First-principles data

crystal & space group & case & theory & remark & result \\
\hline
a-InGaZnO (In:Ga:Zn = 2:1:1) & - & O atom (bonded to 2 In and 1 Ga at 1.84 to 2.17 Å), undefected host, quenched structure no. 7 & HSE06 on r2SCAN geometries & such values missed their lab check; a learned potential made the glass; the sign means little, as η is near 1 & C_Q (e²qQ/h) of ¹⁷O -4.84 MHz \\
cyclo[CH2CH2CH2CHCH] adsorbed on Si/Ti-terminated C54-TiSi2(131) (axes a < b < c) & - & - & optB88-vdW//rev-vdW-DF2 & the same calculation in rev-vdW-DF2 missed its lab check on binding energies & harmonic Gibbs free energy of adsorption at 10 Pa and 200 °C 0.12 eV; harmonic Gibbs free energy of adsorption at 10 Pa and 300 °C 0.41 eV; harmonic Gibbs free energy of adsorption at 10 Pa and 400 °C 0.69 eV \\
the aqueous cleavage of the Si-O bond of Si(CH3)3-OSi(OH)3 (a cluster model of a silylated oxide or low-k film) by HF2⁻ with NH4⁺ & - & 3 further explicit waters, etchant at 1 mol/L, its parts already together, direct path with no adduct & ωB97M-V/SMD//B3LYP-D4 & this method missed its lab check & free energy of the pre-reaction complex with respect to the isolated reactants at 25 °C 14.5 kJ mol⁻¹; Gibbs free energy of the transition state (Si–F formation, Si–O cleavage and H transfer) relative to the separated reactants at 25 °C 77.3 kJ mol⁻¹; relative Gibbs energy of the post-reaction complex (25 °C, separated reactants as zero) 16.7 kJ mol⁻¹ \\
a-InGaZnO4 (cooling rate 3 K/ps) & - & O atom (of a hydroxyl; neighbours Ga at 1.84 Å (which has 4 O), Zn at 2.00 Å (5 O); H at 1.001 Å; 1.0 Å from the defect) at interstitial H (charge -1; as a hydroxyl; nearest metals Ga at 2.2 Å, In at 2.5 Å, Zn at 2.6 Å, Ga at 2.7 Å and Ga at 2.8 Å) & HSE06 ΔSCF on r2SCAN geometries & a learned potential made the glass; it may ionize in a larger cell; metals trap two of the electrons, and in HSE06 such forms are almost never as stable as charge +1; includes a lasting rearrangement of the glass; without the cell's charged background, about 0.2 eV higher per unit of positive charge & O 1s XPS binding energy shift vs. the mean over O atoms in the defect-free film 1.16 eV \\
Cu substituting for Sc at the Σ11 (113)[1-10] symmetric tilt grain boundary in L12 Al3Sc & - & 0.9 solute atoms per nm² & LAK + Landauer transport & the same calculation in r2SCAN missed its lab check on pure metals' clean boundaries; may not be converged & impurity-induced excess boundary resistance (resistance × area) -0.17 fΩ m²; specific resistance 1.61 fΩ m²; average reflection probability R 47.9 %; ballistic Landauer conductance per unit area 0.2976 ×10¹⁵ S/m² \\
clean Ge(001)-2×1 & - & reaction SiH3CH3(g) → SiH2CH3* + H* (dissociative adsorption; SiH2CH3 goes to the Ge atom and H to the B atom) at the two atoms of one dimer (bare Ge and bare B), 2.56 nm² cell & RPBE//r2SCAN+rVV10 & r2SCAN+rVV10 missed its lab check on barriers; a barrierless path may exist; a higher saddle may lie on the way; a lower path may exist; the saddle covers only a later part of the step; the saddle may be that of another motion & energy barrier measured from the start of the path 0.09 eV; transition state energy with respect to the isolated reactants 0.07 eV; reverse activation barrier Ea(rev) 1.15 eV \\
amorphous In-Ga oxide (In:Ga = 1:1) & - & In atom (neighbours O at 2.13, 2.14, 2.14, 2.15, 2.21 and 2.42 Å; nearest metal Ga at 2.93 Å; 4.98 Å from the defect) at an O vacancy (charge +1; the missing O was bonded to 1 In and 2 Ga; nearest metals Ga at 1.7 Å, In at 1.9 Å, Ga at 2.5 Å, Ga at 3.3 Å and In at 3.4 Å) & LAK on r2SCAN geometries & a learned potential made the glass; this form is never the stable one in HSE06 & s-channel spin population in the atom's projector augmented-wave sphere 0.002 electrons; np↑ − np↓ within the atomic PAW sphere 0.001 electrons; atomic d spin population ρd within the PAW radius 0.001 electrons \\
H-covered Si(110) surface, apart from the reacting sites & - & reaction H2S(g) → SH* + H* (dissociative adsorption) at two bonded surface atoms (bare Si and bare Si), lateral cell area of 1.25 nm² & HSE06-D3(BJ)//r2SCAN+rVV10 with a ωB97M-V cluster correction & not checked against measurements & adsorption energy before reaction, E(adsorbed) − E(separated) -0.89 eV; E_rxn (product vs. separated reactants) -2.81 eV \\
a-Al2O3 on a-InGaZnO4 & - & O atom (bonded to 3 Al at 1.73 to 1.94 Å; 2.5 Å from the defect's centre; 5.1 Å into the amorphous Al2O3 from the interface) at an O vacancy (charge +2; 5.1 Å into the amorphous Al2O3 from the interface) in a stack & r2SCAN ΔSCF on HSE06 geometries & atoms' shifts narrowly missed their lab check; one small model of the interface; includes a wider rearrangement of the stack; the band offset between the layers probably has the wrong sign & ΔEB(O 1s) referenced to the average line position inside the a-InGaZnO4 layer without the defect 0.89 eV \\
clean NiSi(010) (Pnma setting, b the shortest axis) & - & surface Ni atom (bonded to 4 Si, and to Se of the adsorbate; 0.2 Å above the adsorbate-free surface's top heavy atom) beside intact adsorbed H2Se, coverage = 0.89/nm2 & r2SCAN ΔSCF on r2SCAN+rVV10 geometries & its lab check passed, but had no case like this; the thin slab distorts; the surface is metastable, as it has a lower form; its calibration, in a metal, may not carry over; at best metastable, as a reacted form is lower & Ni 2p3/2 BE (vs. EF, one-point calibration to experiment) 853.04 eV \\
α-quartz SiO2 & P3221 & C on Si's site next to a vacancy of O, charge -2, C1 symmetry, atom: the defect's C, with 2 O and 1 Si as neighbours & r²SCAN & the structure may be metastable in r2SCAN & Einstein wavenumber ν̃_E in the stiffest direction with the remaining atoms held fixed 962 cm⁻¹; middle principal Einstein frequency of the atom with the rest of the lattice held fixed 755 cm⁻¹; Einstein wavenumber along the softest principal axis (all other atoms fixed) 303 cm⁻¹ \\
self-trapped holes (a peroxide at charge +2) in amorphous Ga-Zn oxide (Ga:Zn = 2:1) & - & on atoms within a few Å of an O site at the top of the valence band, originally bonded to Zn at 1.81 Å, Zn at 1.84 Å, Zn at 1.91 Å, Fermi level at the conduction band minimum, against the perfect film & HSE06 (relaxed in HSE06) & a learned potential made the glass; not checked against measurements, and a related check on crystals missed; one site in one model & defect formation energy, q = +2 4.51 eV; defect formation energy, q = +1 2.49 eV \\
cubic RuSi & #221 & V_Ru–B complex, B coordinated by 2 Si and 4 Ru, host Si displaced from the lattice sites & r²SCAN & - & Bader charge on B -1.18 e; volume of the B atom's Bader basin 9.0 Å^3 \\
surface reaction RuO2_ads → RuO_ads + O_ads on Ru(0001) with 5.9 × 10¹⁴ cm⁻² of preadsorbed N & - & lateral cell area: 1.02 nm² & harmonic transition-state theory on RPBE//rev-vdW-DF2 & any barrier to entering the layer is left out & decadic logarithm of the reactive sticking coefficient at 300 °C in the absence of blocking by the layer 0.0 \\
free-standing (001) slab of antipolar orthorhombic (Pbca) HfO2 with 6 cation layers & - & indices for (a, b, c) = (10.0, 5.2, 5.0) Å, 2 H2O(ads) per 52 Å² on each side & r2SCAN+rVV10 & not checked against measurements; sensitive to the arrangement of H & average bond length d_avg in cation layer 1 counted from the side where the vacuum level is higher 2.101 angstrom; average bond length d_avg in cation layer 2 counted from the side where the vacuum level is higher 2.134 angstrom; average bond length d_avg in cation layer 3 counted from the side where the vacuum level is higher 2.133 angstrom; average bond length d_avg in cation layer 4 counted from the side where the vacuum level is higher 2.133 angstrom; average bond length d_avg in cation layer 5 counted from the side where the vacuum level is higher 2.133 angstrom; average bond length d_avg in cation layer 6 counted from the side where the vacuum level is higher 2.101 angstrom \\
4H-SiC & P63mc & vacancy of Si next to interstitial H, 4H polytype, charge 0, spin 3/2, on the hexagonal site of Si, about C3v symmetry, nucleus: Si with 4 C at 1.85 to 1.89 Å, 1.85 Å from the atom with the most spin, mean of 3 alike & HSE06 & a state with opposed spins is lower; not HSE06's ground state; the isotropic part lacks core polarization & eigenvalue of A(²⁹Si) closest to zero 10.4 MHz; ²⁹Si hyperfine parameter A2 (principal values ordered by magnitude) 10.5 MHz; largest-magnitude principal component of A(²⁹Si) 10.8 MHz \\
clean Mo(110) surface & - & In atom (bonded to 3 C, and to 3 Mo of the surface) of intact adsorbed InMe3, coverage = 0.89/nm2 & PBEsol ΔSCF on r2SCAN+rVV10 geometries & its lab check passed, but had no case like this; partly dissociated, with a bond stretched by over 18%; its calibration, in a metal, may not carry over; at best metastable, as a reacted form is lower & In 3d5/2 BE (vs. EF, one-point calibration to experiment) 443.54 eV \\
aqueous Si-Si bond oxidation reaction SiH(SiH3)(OH)-SiH3 + H2O2 (cluster model of silicon) & - & extra explicit H2O: 3, etchant: 1 mol/L, mechanism: one-step oxidation & LC-ωPBE-D3(BJ)/SMD//B3LYP-D4 & this method missed its lab check & free energy of the pre-reaction complex with respect to the isolated reactants at 25 °C 24.0 kJ mol⁻¹; Gibbs energy of the transition state relative to the separated reactants (2 Si-O bonds form, Si-Si breaks, O-O breaks and 2 H transfers, 25 °C) 126.9 kJ/mol; relative Gibbs energy of the post-reaction complex (25 °C, separated reactants as zero) -501.6 kJ mol⁻¹ \\
GaAs & - & N_As–O_As pair, charge +1, atom: Ga with 1 N at 1.97 Å and 2 As at 2.45 Å, 2.0 Å from the defect & r2SCAN ΔSCF & such values missed their lab check, which had only other elements; one k-point can split like atoms by about 0.3 eV & Ga 2p core-level shift (CLS) referenced to the ideal bulk crystal 1.06 eV; Ga 2p BE shift due to initial-state effects, relative to the perfect lattice 0.97 eV; core-hole screening component of the gallium 2p XPS chemical shift vs. the defect-free crystal 0.09 eV \\
gas-phase ion-pair formation e⁻ + SeH(tBu) → SeH⁻ + tBu⁺ + e⁻ & - & - & PBE0-D3(BJ)//ωB97X-D3(BJ) & not checked against measurements & thermochemical reaction threshold ΔE(0 K) 7.08 eV \\
gas-phase reaction V(OiPr)4 → V(OH)(OiPr)3 + propene & - & - & ωB97M(2)//PBE0-D3(BJ) & not checked against measurements & ΔrH(298 K) 78.2 kJ mol⁻¹ \\
the reaction Ti(NH2)I4* → Ti(HI)(NH)I3* on N/Ti-terminated TiN(100) & - & - & rev-vdW-DF2 & this method missed its lab check; further bonds break past the saddle & activation energy from the adsorbed reactant 1.19 eV \\
oxygen vacancy (V_O) in the vicinity of the β-Ga2O3(-201)/amorphous Al2O3 interface & - & 1.1 Å into the amorphous Al2O3 from interface 1, total charge +2, reaction: H in the O vacancy + H on a nearby anion → the vacancy + H2 & r²SCAN & one path at one site in one model; the products have a lower arrangement; not checked against measurements & backward barrier 0.13 eV \\
vacuum-separated Hf0.5Zr0.5O2 (111) slab containing 2 cation layers and constructed from the monoclinic structure (space group P21/c) & - & alternating Hf and Zr planes, 4 H2O adsorbed per 49 Å² cell on each surface & r2SCAN+rVV10 & not checked against measurements; sensitive to the arrangement of H & avg. cation Bader charge, cation layer no. 1 from higher-vacuum-level surface 2.67 e; avg. cation Bader charge, cation layer no. 2 from higher-vacuum-level surface 2.67 e \\